First-principles data

When ZrO$_{2}$:Ce (Pca2₁, Ce on 6.25% of cation sites) (in-plane lattice fixed to the polar phase's (111) plane at -1% biaxial strain, most stable orientation of this phase, one Zr$_{30}$Ce$_{2}$O$_{64}$ special quasirandom structure) is calculated with r2SCAN+rVV10 (remark: not checked against measurements), the energy relative to the polar o-phase (Pca2_1) film is 0.0 meV per formula unit.
We ran DFT (LDA) on polar orthorhombic (Pca21) HfO2 with Ba on 3.12% of the cation sites and compensating vacancies on 1.56% of the O sites (clamped to the polar phase's (111) plane at +1% biaxial strain, in its own lowest orientation, one quasi-random Hf31BaO63 cell) (remark: not checked against measurements) and found that its energy relative to the polar o-phase (Pca2_1) film is 0.0 meV per formula unit.
When polar orthorhombic (Pca21) ZrO2 with Ti on 6.25% of the cation sites (clamped to the polar phase's (001) plane at +1% biaxial strain, in its own lowest orientation, one quasi-random Zr30Ti2O64 cell) is calculated with DFT (r2SCAN) (remark: not checked against measurements), the energy relative to the polar o-phase (Pca2_1) film is -4.3 meV per formula unit.
When polar o-ZrO$_{2}$ with 6.25% of the cations replaced by Y and 1.56% of the O sites left vacant as compensation (in-plane lattice fixed to the polar phase's (111) plane at -3% biaxial strain, most stable orientation of this phase, one Zr$_{30}$Y$_{2}$O$_{63}$ special quasirandom structure) is calculated with r2SCAN+rVV10 (remark: not checked against measurements), the energy relative to the polar o-phase (Pca2_1) film is -1.1 meV per formula unit.
When HfO$_{2}$:Sr (3.12 cat%) in the monoclinic P21/c phase with compensating V_O on 1.56% of sites (in-plane lattice fixed to the polar phase's (111) plane at 0% biaxial strain, most stable orientation of this phase, one Hf$_{31}$SrO$_{63}$ special quasirandom structure) is calculated with HSE06 on r2SCAN+rVV10 geometries (remark: not checked against measurements; the monoclinic phase is strongly distorted), the energy relative to the polar o-phase (Pca2_1) film is 15.6 meV per formula unit.
We ran HSE06 on r2SCAN+rVV10 geometries on polar orthorhombic (Pca21) Hf0.5Zr0.5O2 with Y on 6.25% of the cation sites and compensating vacancies on 1.56% of the O sites (clamped to the polar phase's (111) plane at +1% biaxial strain, in its own lowest orientation, one quasi-random Hf15Zr15Y2O63 cell) (remark: not checked against measurements) and found that its energy relative to the polar o-phase (Pca2_1) film is 0.0 meV per formula unit.
We ran HSE06 on r2SCAN+rVV10 geometries on polar o-Hf$_{0.5}$Zr$_{0.5}$O$_{2}$ with 3.12% of the cations replaced by Mg and 1.56% of the O sites left vacant as compensation (in-plane lattice fixed to the polar phase's (111) plane at -2% biaxial strain, most stable orientation of this phase, one Zr$_{16}$Hf$_{15}$MgO$_{63}$ special quasirandom structure) (remark: not checked against measurements) and found that its energy relative to the polar o-phase (Pca2_1) film is 0.0 meV per formula unit.
When ZrO$_{2}$ in the tetragonal P42/nmc structure with Al replacing 6.25% of the cations, charge-balanced by vacancies on 1.56% of the O sites (in-plane lattice fixed to the polar phase's (001) plane at -3% biaxial strain, most stable orientation of this phase, one Zr$_{30}$Al$_{2}$O$_{63}$ special quasirandom structure) is calculated with DFT (r2SCAN) (remark: the same calculation in r2SCAN+rVV10 missed its lab check), the energy relative to the polar o-phase (Pca2_1) film is -34.7 meV per formula unit.
We ran HSE06 on r2SCAN+rVV10 geometries on antipolar orthorhombic Pbca HfO$_{2}$ with a cerium cation fraction of 6.25% (in-plane lattice fixed to the polar phase's (001) plane at 0% biaxial strain, most stable orientation of this phase, one Hf$_{30}$Ce$_{2}$O$_{64}$ special quasirandom structure) (remark: not checked against measurements) and found that its energy relative to the polar o-phase (Pca2_1) film is -6.5 meV per formula unit.
We ran HSE06 on r2SCAN+rVV10 geometries on Hf$_{0.5}$Zr$_{0.5}$O$_{2}$ in the tetragonal P42/nmc structure with Sc replacing 6.25% of the cations, charge-balanced by vacancies on 1.56% of the O sites (in-plane lattice fixed to the polar phase's (111) plane at +2% biaxial strain, most stable orientation of this phase, one Hf$_{15}$Zr$_{15}$Sc$_{2}$O$_{63}$ special quasirandom structure) (remark: the same calculation in r2SCAN+rVV10 missed its lab check; the tetragonal cell is distorted, and is tetragonal only on average) and found that its energy relative to the polar o-phase (Pca2_1) film is 19.7 meV per formula unit.
When antipolar orthorhombic (Pbca) Hf0.5Zr0.5O2 with Al on 6.25% of the cation sites and compensating vacancies on 1.56% of the O sites (clamped to the polar phase's (001) plane at -3% biaxial strain, in its own lowest orientation, one quasi-random Hf15Zr15Al2O63 cell) is calculated with DFT (r2SCAN) (remark: not checked against measurements), the energy relative to the polar o-phase (Pca2_1) film is -59.5 meV per formula unit.
When Hf$_{0.5}$Zr$_{0.5}$O$_{2}$ in the centrosymmetric, antipolar orthorhombic Pbca structure (in-plane lattice fixed to the polar phase's (001) plane at +1% biaxial strain, most stable orientation of this phase, one Hf$_{16}$Zr$_{16}$O$_{64}$ special quasirandom structure) is calculated with DFT (LDA) (remark: not checked against measurements), the energy relative to the polar o-phase (Pca2_1) film is -19.1 meV per formula unit.
We ran HSE06 on r2SCAN+rVV10 geometries on ZrO$_{2}$:Sr (3.12 cat%) in the monoclinic P21/c phase with compensating V_O on 1.56% of sites (in-plane lattice fixed to the polar phase's (001) plane at -3% biaxial strain, most stable orientation of this phase, one Zr$_{31}$SrO$_{63}$ special quasirandom structure) (remark: not checked against measurements) and found that its energy relative to the polar o-phase (Pca2_1) film is -34.5 meV per formula unit.
When HfO$_{2}$ with the monoclinic P21/c crystal structure (pinned to the (111) surface mesh of the polar phase at +3% biaxial strain, own lowest-energy film orientation) is calculated with DFT (LDA) (remark: not checked against measurements), the energy relative to the polar o-phase (Pca2_1) film is -56.9 meV per formula unit.
When Ga-doped antipolar orthorhombic Pbca Hf$_{0.5}$Zr$_{0.5}$O$_{2}$ with 6.25% Ga on the cation sites and 1.56% charge-compensating O vacancies on the O sites (in-plane lattice fixed to the polar phase's (001) plane at 0% biaxial strain, most stable orientation of this phase, one Hf$_{15}$Zr$_{15}$Ga$_{2}$O$_{63}$ special quasirandom structure) is calculated with DFT (LDA) (remark: not checked against measurements), the energy relative to the polar o-phase (Pca2_1) film is -3.6 meV per formula unit.
We ran HSE06 on r2SCAN+rVV10 geometries on Ca-doped antipolar orthorhombic Pbca ZrO$_{2}$ with 3.12% Ca on the cation sites and 1.56% charge-compensating O vacancies on the O sites (in-plane lattice fixed to the polar phase's (001) plane at -1% biaxial strain, most stable orientation of this phase, one Zr$_{31}$CaO$_{63}$ special quasirandom structure) (remark: not checked against measurements) and found that its energy relative to the polar o-phase (Pca2_1) film is -11.5 meV per formula unit.